First-principles data

## SbTeCl (C2/m), using the SbSeCl cell parameters
GW (G0W0@r2SCAN) results
calculated direct gap E_g,dir: 1.424 eV

## HfPdNiGa (F-43m)
MACE-MPA-0 (machine-learned potential) results
formation energy from the elements: -0.61 eV per atom

## Sc2InGa2N5 (I4mm)
DFT (PBEsol) results
volume per atom: 10.9 Å3/atom

## Re6AlGe (Pm-3)
DFT (PBEsol) results
volume per atom: 14.5 Å3/atom